DFT results

Ag₄Zn₄AlGa₃Te₁₂ (space group P1); r²SCAN; energy of mixing from AgZnGaTe3 and AgZnAlTe3 in the Cm structure 0.136 meV/atom
Ag₂Zn₂AlGaTe₆ (space group P1); HSE06; energy of mixing from AgZnGaTe3 and AgZnAlTe3 in the Cm structure 0.167 meV/atom